Computed values

Calculations on one CO molecule in organosilicate glass (SiCOH) with CH2 as a quarter of its bridges (modelled as Si32C16O48H32) (at one cell's lowest site, centred 2.8 Å from the nearest atom of the undisturbed glass, closest contact O to H 2.82 Å, at rest) with r2SCAN+rVV10 (remark: the glass is a bond-switching model) yield a harmonic wavenumber ν̃ of the highest-frequency guest mode in a rigid glass matrix of 2180 cm⁻¹, a harmonic wavenumber ν̃ of the 2nd highest guest mode in a rigid glass matrix of 130 cm⁻¹, a harmonic wavenumber ν̃ of the 3rd highest guest mode in a rigid glass matrix of 80 cm⁻¹, a 4th highest guest harmonic frequency in the frozen-host approximation of 60 cm⁻¹, a 5th highest guest harmonic frequency in the frozen-host approximation of 50 cm⁻¹ and a 6th highest guest harmonic frequency in the frozen-host approximation of 40 cm⁻¹.
Calculations on one NH3 molecule in hydrogenated amorphous silicon carbon nitride (SiCN:H) with 39 at.% H (model composition Si36N22C28H54) (at one cell's bottleneck, centred 1.84 Å from the nearest atom of the undisturbed glass, closest contact H to H 1.97 Å, at the transition state) with r2SCAN+rVV10 (remark: the glass is a bond-switching model) yield a harmonic wavenumber ν̃ of the highest-frequency guest mode in a rigid glass matrix of 3590 cm⁻¹, a harmonic wavenumber ν̃ of the 2nd highest guest mode in a rigid glass matrix of 3550 cm⁻¹, a harmonic wavenumber ν̃ of the 3rd highest guest mode in a rigid glass matrix of 3440 cm⁻¹, a 4th highest guest harmonic frequency in the frozen-host approximation of 1630 cm⁻¹, a 5th highest guest harmonic frequency in the frozen-host approximation of 1630 cm⁻¹ and a 6th highest guest harmonic frequency in the frozen-host approximation of 1070 cm⁻¹.
Calculations on one NH3 molecule in Si4O5N2 glass (at one cell's bottleneck, in a ring of 7 Si, 2 N and 5 O atoms, centred 1.79 Å from the nearest atom of the undisturbed glass, closest contact N to Si 1.80 Å, at the transition state) with r2SCAN+rVV10 (remark: a learned potential made the glass; bonds of the glass change) yield a 7th highest guest harmonic frequency in the frozen-host approximation of 980 cm⁻¹, a 8th highest guest harmonic frequency in the frozen-host approximation of 920 cm⁻¹, a 9th highest guest harmonic frequency in the frozen-host approximation of 700 cm⁻¹, a 10th highest guest harmonic frequency in the frozen-host approximation of 390 cm⁻¹ and a 11th highest guest harmonic frequency in the frozen-host approximation of 240 cm⁻¹.
Calculations on one CO2 molecule in porous organosilicate glass (SiCOH) with two methyl groups to three Si (modelled as Si27C18O45H54) (at one cell's lowest site, centred 2.71 Å from the nearest atom of the undisturbed glass, closest contact O to H 2.76 Å, at rest) with r2SCAN+rVV10 (remark: the glass is a bond-switching model) yield a harmonic wavenumber ν̃ of the highest-frequency guest mode in a rigid glass matrix of 2410 cm⁻¹, a harmonic wavenumber ν̃ of the 2nd highest guest mode in a rigid glass matrix of 1350 cm⁻¹, a harmonic wavenumber ν̃ of the 3rd highest guest mode in a rigid glass matrix of 640 cm⁻¹, a 4th highest guest harmonic frequency in the frozen-host approximation of 630 cm⁻¹, a 5th highest guest harmonic frequency in the frozen-host approximation of 120 cm⁻¹ and a 6th highest guest harmonic frequency in the frozen-host approximation of 90 cm⁻¹.
With r2SCAN+rVV10, we obtain for one CH4 molecule in a-SiO2 (normal density, bond-switching model) (at one cell's lowest site, centred 2.83 Å from the nearest atom of the undisturbed glass, closest contact H to O 2.39 Å, at rest) (remark: the glass is a bond-switching model) a 7th highest guest harmonic frequency in the frozen-host approximation of 1330 cm⁻¹, a 8th highest guest harmonic frequency in the frozen-host approximation of 1320 cm⁻¹, a 9th highest guest harmonic frequency in the frozen-host approximation of 1310 cm⁻¹, a 10th highest guest harmonic frequency in the frozen-host approximation of 320 cm⁻¹, a 11th highest guest harmonic frequency in the frozen-host approximation of 240 cm⁻¹ and a 12th highest guest harmonic frequency in the frozen-host approximation of 200 cm⁻¹.
Calculations on one CH4 molecule in organosilicate glass (SiCOH) with one methyl group to each Si (modelled as Si22C22O33H66) (at one cell's lowest site, centred 2.07 Å from the nearest atom of the undisturbed glass, closest contact H to H 2.50 Å, at rest) with r2SCAN+rVV10 (remark: the glass is a bond-switching model) yield a 13th highest guest harmonic frequency in the frozen-host approximation of 90 cm⁻¹, a 14th highest guest harmonic frequency in the frozen-host approximation of 90 cm⁻¹ and a 15th highest guest harmonic frequency in the frozen-host approximation of 80 cm⁻¹.
Calculations on one triplet O2 molecule in hydrogenated amorphous silicon carbon nitride (SiCN:H) with 21 at.% H (model composition Si46N32C26H28) (at one cell's lowest site, centred 2.13 Å from the nearest atom of the undisturbed glass, closest contact O to H 2.39 Å, at rest) with r2SCAN+rVV10 (remark: the glass is a bond-switching model; bonds of the glass change; the search can miss sites where the gas takes an electron or reacts; for the intact gas, which may also react with the glass) yield a harmonic wavenumber ν̃ of the highest-frequency guest mode in a rigid glass matrix of 1560 cm⁻¹, a harmonic wavenumber ν̃ of the 2nd highest guest mode in a rigid glass matrix of 130 cm⁻¹, a harmonic wavenumber ν̃ of the 3rd highest guest mode in a rigid glass matrix of 110 cm⁻¹, a 4th highest guest harmonic frequency in the frozen-host approximation of 80 cm⁻¹, a 5th highest guest harmonic frequency in the frozen-host approximation of 60 cm⁻¹ and a 6th highest guest harmonic frequency in the frozen-host approximation of 30 cm⁻¹.
With r2SCAN+rVV10, we obtain for one HF molecule in non-crystalline SiBCN with 8 atom % H (represented by Si28B24N54C8H10) (at one cell's lowest site, centred 2.56 Å from the nearest atom of the undisturbed glass, closest contact H to N 1.70 Å, at rest) (remark: the glass is a bond-switching model; for the intact gas, which may also react with the glass) a harmonic wavenumber ν̃ of the highest-frequency guest mode in a rigid glass matrix of 2980 cm⁻¹, a harmonic wavenumber ν̃ of the 2nd highest guest mode in a rigid glass matrix of 930 cm⁻¹, a harmonic wavenumber ν̃ of the 3rd highest guest mode in a rigid glass matrix of 830 cm⁻¹, a 4th highest guest harmonic frequency in the frozen-host approximation of 200 cm⁻¹, a 5th highest guest harmonic frequency in the frozen-host approximation of 110 cm⁻¹ and a 6th highest guest harmonic frequency in the frozen-host approximation of 90 cm⁻¹.
With r2SCAN+rVV10, we obtain for one CO2 molecule in amorphous phosphosilicate with a 1:8 phosphorus-to-silicon atom ratio (represented by Si32P4O74) (at one cell's bottleneck, in a ring of 10 Si and 10 O atoms, centred 2.09 Å from the nearest atom of the undisturbed glass, closest contact C to O 2.52 Å, at the transition state) (remark: the glass is a bond-switching model) a 7th highest guest harmonic frequency in the frozen-host approximation of 160 cm⁻¹ and a 8th highest guest harmonic frequency in the frozen-host approximation of 150 cm⁻¹.